When cadmium zirconium nitride (Cd2ZrN2) (P-3m1) is calculated with r²SCAN, the density is 7.720 g/cm³, the average nearest-neighbor distance is 2.334 Å, the a-axis length is 3.308 Å, the unit cell dimension c is 7.807 Å and the ⟨d⟩ from the Cd site to its 3 NNs is 2.489 Å. When Mg2TiO4 (C2/m) is calculated with HSE06, the density is 3.301 g/cm³, the average nearest-neighbor distance is 1.937 Å, the a-axis length is 10.91 Å, the length of lattice vector b is 3.139 Å, the unit cell dimension c is 4.976 Å and the angle between the a and c axes of the conventional cell is 108.7 degrees. Experiment gives Mg2TiO4 (spinel, Fd-3m) a density of 3.53 g/cm³ (X-ray density). When V4Co4Si3Ge (P-43m) is calculated with HSE06, the density is 6.390 g/cm³, the average nearest-neighbor distance is 2.317 Å, the a-axis length is 5.371 Å, the mean bond length at the Ge site for 4-fold coordination is 2.352 Å and the mean bond length at the Si site for 4-fold coordination is 2.317 Å. When rocksalt SrO (-0.8% equibiaxial strain in (001)) is calculated with r²SCAN, the density is 5.069 g/cm³, the average nearest-neighbor distance is 2.559 Å, the smallest first-neighbour distance of oxygen is 2.559 Å, the longest center-to-vertex distance in the O coordination polyhedron is 2.591 Å and the relative change in the (001) interplanar spacing is 0.434 %. When unstrained SrO (rock salt, Fm-3m) is measured, the density is 5.009 g/cm³ (polycrystal). We ran r²SCAN on rubidium yttrium telluride (RbYTe2) (R3m) and found that its density is 4.714 g/cm³, its average nearest-neighbor distance is 3.246 Å, its a-axis length is 4.501 Å, its unit cell dimension c is 25.88 Å and its ⟨d⟩ from the Rb site to its 6 NNs is 3.673 Å. When CuInAu2Sn2 (R3m) is calculated with r²SCAN, the density is 10.10 g/cm³, the average nearest-neighbor distance is 2.732 Å, the a-axis length is 4.535 Å, the unit cell dimension c is 22.42 Å and the ⟨d⟩ from the Cu site to its 10 NNs is 2.985 Å. When molybdenum arsenide (MoAs) (Cmcm) is calculated with r²SCAN, the density is 8.546 g/cm³, the average nearest-neighbor distance is 2.550 Å, the a-axis length is 3.275 Å, the length of lattice vector b is 9.203 Å, the unit cell dimension c is 4.407 Å and the ⟨d⟩ from the As site to its 9 NNs is 2.821 Å. When Ba1 Hf1 O8 P2 (C2/m) is calculated with HSE06, the density is 4.636 g/cm³, the average nearest-neighbor distance is 1.678 Å, the a-axis length is 8.643 Å, the length of lattice vector b is 5.305 Å, the unit cell dimension c is 7.910 Å and the angle between the a and c axes of the conventional cell is 92.77 degrees. When K1 Na1 O4 Se1 (I-4) is calculated with HSE06, the density is 2.340 g/cm³, the average nearest-neighbor distance is 1.890 Å, the a-axis length is 5.917 Å, the unit cell dimension c is 8.311 Å and the ⟨d⟩ from the K site to its 4 NNs is 2.719 Å. We ran GGA-PBEsol on MgLa2GeO6 (R-3) and found that its density is 6.722 g/cm³, its average nearest-neighbor distance is 2.015 Å, its a-axis length is 5.512 Å, its unit cell dimension c is 13.26 Å and its ⟨d⟩ from the La site to its 3 NNs is 2.414 Å. We ran r²SCAN on antiperovskite Sr3SnO (uniaxial [001] strain of +0.8%) and found that its density is 4.821 g/cm³, its average nearest-neighbor distance is 2.787 Å, its smallest first-neighbour distance of oxygen is 2.569 Å, its longest center-to-vertex distance in the O coordination polyhedron is 2.594 Å and its ⟨ε⊥⟩ is -0.167 %. Experimentally, unstrained Sr3SnO (perovskite type, Pm-3m) has a density of 4.78 g/cm³. When KBrF2 (P63/mmc) is calculated with r²SCAN, the density is 2.731 g/cm³, the average nearest-neighbor distance is 2.155 Å, the a-axis length is 4.321 Å, the unit cell dimension c is 11.81 Å and the mean radius of the first coordination shell around the fluorine site is 1.980 Å. We ran r²SCAN on cadmium scandium sulfide (CdSc2S4) (P-42m) and found that its density is 2.961 g/cm³, its average nearest-neighbor distance is 2.464 Å, its a-axis length is 5.707 Å, its unit cell dimension c is 5.692 Å and its ⟨d⟩ from the Sc site to its 4 NNs is 2.451 Å. When the Mg-Y-Ag-Au compound MgYAgAu (I4/mmm) is calculated with r²SCAN, the density is 8.411 g/cm³, the average nearest-neighbor distance is 2.939 Å, the a-axis length is 4.871 Å, the unit cell dimension c is 13.91 Å, the mean bond length at the Au site for 14-fold coordination is 3.187 Å and the mean bond length at the Ag site for 14-fold coordination is 3.199 Å. When the Fe-Co-Mn compound FeCo3Mn4 (Im-3m) is calculated with r²SCAN (remark: doubtful), the density is 7.983 g/cm³, the average nearest-neighbor distance is 2.481 Å, the a-axis length is 5.731 Å and the ⟨d⟩ from the Fe site to its 8 NNs is 2.481 Å. We ran r²SCAN on the Sr-Mg-Pt-Cd compound SrMg2PtCd (I4mm) and found that its density is 6.035 g/cm³, its average nearest-neighbor distance is 2.833 Å, its a-axis length is 4.383 Å, its unit cell dimension c is 12.71 Å and its ⟨d⟩ from the Cd site to its 5 NNs is 2.951 Å.